Simulation summary

tetragonal Ga2Zr8BC [P422] by OFR2 (remark: doubtful: it includes the strain energy of another functional's geometry) → ΔH_mix relative to Zr4GaB (P4/mcc) and Zr4GaC (P4/mcc) 3.787 meV/atom